{"compound": "arsenopyrite-type RuAsS", "method": "hybrid DFT (HSE06)", "E_form [eV/atom]": -0.68}
{"compound": "Al7CuLiO14H5", "space_group": "R3m, rhombohedral", "method": "DFT (r2SCAN)", "E_form [eV/atom]": -2.51}
{"compound": "TaCu3Po4", "space_group": "Pc", "method": "DFT (r2SCAN)", "E_form [eV/atom]": 0.20}
{"compound": "PtSnS", "space_group": "Pca21", "method": "r2SCAN+rVV10", "E_form [eV/atom]": -0.68}
{"compound": "HgMg3S8", "space_group": "R-3, rhombohedral", "method": "r2SCAN+rVV10", "E_form [eV/atom]": -0.86}
{"compound": "Ta4Cu2O11", "space_group": "C2, monoclinic", "method": "r2SCAN+U", "E_form [eV/atom]": -2.71}
{"compound": "HgZnBe2Te4", "space_group": "P-4m2", "method": "r2SCAN+rVV10", "E_form [eV/atom]": -0.37}
{"compound": "Nb5Ti2B", "space_group": "Cmcm, orthorhombic", "method": "DFT (PBEsol)", "E_form [eV/atom]": -0.18}